| formula | system | functional | Au–S(ligand) Wiberg bond index | Au–OH2 Wiberg bond index |
|---|---|---|---|---|
| [Au(SO3)(H2O)]⁻ in aqueous solution | linear, singlet, ligand bound by 1 S; ligand, in any protonation state: sulfite | ωB97M-V/SMD//B3LYP-D4 with no outer waters | 0.63 | 0.16 |
| [Au(S2O3)(H2O)]⁻ in aqueous solution | linear, singlet, ligand bound by 1 S; ligand, in any protonation state: thiosulfate | ωB97M-V/SMD//B3LYP-D4 with no outer waters | 0.64 | 0.21 |